DFT results

| crystal | symmetry | system | method | remark | result |
|---|---|---|---|---|---|
| Zr3Nb2Sn3 | I4/m | - | r2SCAN meta-GGA | - | formation energy from the elements -0.40 eV atom⁻¹ |
| CaRu2Ge2 | I4/mmm | - | r2SCAN meta-GGA | - | magnetization M 0.00 μB/atom |
| WGaMg2N4 | P-1 | no spin | r2SCAN meta-GGA | - | ρ_calc 7.42 g/cm3; E_coh 4.89 eV atom⁻¹ |
| FeNiAs2 | P21/m | (101) surface | r2SCAN meta-GGA | - | specific surface energy 0.89 J/m² |
| ScZnCH | R-3m | - | r2SCAN meta-GGA | - | compression modulus 134 GPa |
| Bi2SbTe5 | R-3m | - | r2SCAN+rVV10 | - | ρ_calc 7.28 g/cm3; energy relative to the most stable decomposition products 82 meV/atom; E_coh 2.68 eV atom⁻¹; density of states at the Fermi energy 0.36 per eV per atom |
| WSc2Te5 | P1 | - | r2SCAN+rVV10 | - | formation energy from the elements -0.91 eV atom⁻¹ |
| BiIn2Au | P-3m1 | - | r2SCAN+rVV10 | - | elastic shear modulus 16.7 GPa; Young's modulus (Y) 45.3 GPa |
| SnNiY2Se6 | P-31m | - | r2SCAN+rVV10 | - | ρ_calc 4.75 g/cm3; energy relative to the most stable decomposition products 213 meV/atom; E_coh 4.42 eV atom⁻¹; density of states at the Fermi energy 0.10 per eV per atom |
| Zn2Ni2CoP2S2 | P3m1 | - | r2SCAN+rVV10 | the magnetic order is undecided | maximum local moment m_max 0.60 μ_B; spontaneous magnetization 0.00 T; magnitude of the spin polarization at the Fermi level 0.00 %; E(lowest non-FM order) − E(FM) -3 meV per magnetic atom |
| Pt2VSb3 | Cm | - | r2SCAN+rVV10 | - | volume per atom 21.0 Å^3/atom |
| Al2GaCo | P-3m1 | no spin | r2SCAN meta-GGA | - | formation energy from the elements -0.25 eV atom⁻¹ |